DFT results

## CaLaN2H [R3m]
PBEsol results
formation enthalpy: -1.04 eV atom⁻¹

## LaLu5Pd4 [P4/mmm]
r2SCAN results
formation enthalpy: -0.74 eV atom⁻¹

## TlBa2TeO6 [I4/m]
r2SCAN results
formation enthalpy: -1.98 eV atom⁻¹

## Ru3GaSiP [P212121]
r2SCAN results
formation enthalpy: -0.52 eV atom⁻¹